Within DFT (r2SCAN), the Coᵢ defect in IrSi [Pnma, No. 62] is found to have a partial charge on cobalt from Bader analysis of -0.60 e, a local magnetic moment on Co of 0.77 μ_B, a relaxation volume of 9.8 Å^3, a shortest cobalt-silicon distance of 2.16 Å and a shortest cobalt-iridium distance of 2.54 Å.